Calculations on Br substituting for Se (next to 3 Ti) in MoTiSe2Te2 (P3m1) (1 in 8) with vdW-DF-cx yield a N(E) within ~0.4 eV of E_F of 0.421 states/eV per atom.

With DFT-PBE, we obtain for the point defect V_Pd^× in CsCl-type MnPd (32-atom host supercell) a N(E) within ~0.4 eV of E_F of 0.605 states/eV per atom, a cell spin magnetic moment of 0.001 Bohr magnetons and a largest atomic spin magnetic moment of 3.932 Bohr magnetons.

Calculations on a neutral Hf vacancy in HfSiTe (P4/nmm) (24-atom cell) with optB88-vdW yield a N(E) within ~0.4 eV of E_F of 0.386 states/eV per atom.

With rev-vdW-DF2, we obtain for rutile IrO2 a N(E) within ~0.4 eV of E_F of 0.470 states/eV per atom.

Calculations on the point defect V_Cl^× (site 1 of 2) in a sheet of Sc4COCl4 (20-atom host supercell) with PW91 yield a N(E) within ~0.4 eV of E_F of 0.368 states/eV per atom.

Calculations on ZrAlB4 (Pmmm, orthorhombic) (+1% biaxial strain in the (001) plane ({10-10} of the parent hexagonal lattice)) with DFT (LDA) yield a N(E) within ~0.4 eV of E_F of 0.175 states/eV per atom.

Calculations on the point defect Si_Al in IrCuAl2 (Pmmm, orthorhombic) (-3% equibiaxial strain parallel to (100), Si doping level 25%) with DFT-PBE yield a N(E) within ~0.4 eV of E_F of 0.358 states/eV per atom.

With r²SCAN+SOC, we obtain for the point defect Zr_Ti in TiTaSi4 (C2, monoclinic) (sublattice concentration 1/5) a N(E) within ~0.4 eV of E_F of 0.379 states/eV per atom.

Calculations on SrCa3Mg8 (P3m1) with LAK yield a N(E) within ~0.4 eV of E_F of 0.603 states/eV per atom.

With DFT-PBE, we obtain for the point defect H_i^× in ordered Ga0.5Al0.5Sb (C2/m, monoclinic) (32-atom host supercell) a N(E) within ~0.4 eV of E_F of 0.390 states/eV per atom.

With LAK, we obtain for TaW3Ge4Si4 (Cm, monoclinic) a N(E) within ~0.4 eV of E_F of 0.209 states/eV per atom.

With DFT (LDA), we obtain for the point defect P_Sn in hexagonal diamond Sn (P63/mmc, hexagonal) (sublattice concentration 1/36) a N(E) within ~0.4 eV of E_F of 0.199 states/eV per atom.

Calculations on the point defect As_C in Si5C (I-4m2, tetragonal) (sublattice concentration 1/5) with DFT-PBE yield a N(E) within ~0.4 eV of E_F of 0.127 states/eV per atom.

Calculations on Pd2Au3Cu2Si3 (P2/m, monoclinic) with LAK yield a N(E) within ~0.4 eV of E_F of 0.299 states/eV per atom.

Calculations on Si5C3Ge2 (Cm, monoclinic) with DFT-PBEsol yield a N(E) within ~0.4 eV of E_F of 0.169 states/eV per atom.

With DFT-PBEsol, we obtain for CoAgAs4 (P21/c, monoclinic) a N(E) within ~0.4 eV of E_F of 0.455 states/eV per atom.

Calculations on the point defect Ga_Al in CsCl-type IrAl (sublattice concentration 1/16) with DFT-r2SCAN (remark: doubtful) yield a N(E) within ~0.4 eV of E_F of 0.242 states/eV per atom.

With DFT-PBEsol, we obtain for C substituting for N (next to 3 Mo and 3 W) in TaWMoN3 (P3m1) (1 in 12) a N(E) within ~0.4 eV of E_F of 0.428 states/eV per atom.

Calculations on B substituting for C (next to 3 Hf and 3 W) in Hf3WAl2C2 (P3m1) (1 in 8) with DFT-PBEsol yield a N(E) within ~0.4 eV of E_F of 0.352 states/eV per atom.

Calculations on ScTaSe2Te2 (P3m1) with PBE+D3(BJ) yield a N(E) within ~0.4 eV of E_F of 0.541 states/eV per atom.

Calculations on the point defect As_i^× in GaB6As (C2, monoclinic) (32-atom host supercell) with PBEsol+D3(BJ) yield a N(E) within ~0.4 eV of E_F of 0.140 states/eV per atom.

With revTPSS, we obtain for the point defect Al_Pt^× in LiPtAl2 (Fm-3m, cubic) (32-atom host supercell) a N(E) within ~0.4 eV of E_F of 0.195 states/eV per atom.

Calculations on W2PtCuAl8 (P4/mmm, tetragonal) with DFT-r2SCAN yield a N(E) within ~0.4 eV of E_F of 0.166 states/eV per atom.

Calculations on a neutral Al vacancy (3-fold site) in Sr5Al9 (R-3m) (28-atom cell) with DFT-PBE yield a N(E) within ~0.4 eV of E_F of 0.500 states/eV per atom.

Calculations on the point defect Te_Sn^× in SnWS2TeSe (P3m1, trigonal) (24-atom host supercell) with DFT-r2SCAN yield a N(E) within ~0.4 eV of E_F of 0.161 states/eV per atom.

Calculations on Zr2Pt2Si3Ge (Pm, monoclinic) with DFT-PBE yield a N(E) within ~0.4 eV of E_F of 0.344 states/eV per atom and an excess enthalpy over a mechanical mixture of Pmn21 ZrPtSi2 and Pmn21 ZrPtGe2 of 18.99 meV atom⁻¹.

Calculations on Al substituting for Si (site 3 of 5) in W3Mo2Si10 (C2/m) (5% Al) with DFT-PBEsol (remark: doubtful) yield a N(E) within ~0.4 eV of E_F of 0.157 states/eV per atom.

With DFT-PBE, we obtain for ZrCo6Ge6 (P-31m, trigonal) a N(E) within ~0.4 eV of E_F of 0.752 states/eV per atom.

Calculations on the point defect B_Si (site 3 of 5) in ordered Sn0.375Si0.625 (P3m1, trigonal) (sublattice concentration 1/20) with DFT-r2SCAN yield a N(E) within ~0.4 eV of E_F of 0.077 states/eV per atom.

Calculations on the point defect V_Hf^× in HfC (I4/mmm, tetragonal) ((001)-oriented, in-plane biaxial strain of +1%, supercell size 32 atoms) with DFT-PBEsol yield a N(E) within ~0.4 eV of E_F of 0.249 states/eV per atom.

With DFT-r2SCAN, we obtain for the point defect S_Te (next to 1 Te) in BaThTe4 (C2/m, monoclinic) (sublattice concentration 1/24) a N(E) within ~0.4 eV of E_F of 0.107 states/eV per atom.

Calculations on a neutral Ti vacancy (site 1 of 2) in LiTi3S6 (P-3m1) (30-atom cell) with AM05 yield a N(E) within ~0.4 eV of E_F of 0.556 states/eV per atom.